Calculated properties

crystal  symmetry  system  functional  remark  result
GaAl3In4O12  P-1  -  PBEsol  -  elastic Debye temperature 600.5 K
Cd6Te5Se  Cm  +2.25% biaxial strain in the (010) plane, other dimensions held  TPSSh  -  calculated smallest direct gap 1.095 eV
ordered CaS0.75Se0.25  P4/mmm  at 0.5 gigapascals  HSE06  -  calculated smallest direct gap 3.217 eV
MnAlF5  Immm  -  r²SCAN  without LO-TO splitting  highest zone-center phonon 677 cm-1